Computed values

PBEsol run on Co3 Te4 V1 (P-43m) (remark: without LO-TO splitting) finished: highest zone-center phonon = 290 cm-1